DFT results

crystal & space group & case & theory & remark & theoretical widest gap near the Fermi level [eV] & net spin moment of the cell [μB] \\
\hline
KH$_3$Cu$_2$Se$_2$O$_{10}$ & C2/m, No. 12 & neutral H vacancy (2-fold site), 36-atom cell & HSE06 & doubtful & 2.841 & 3 \\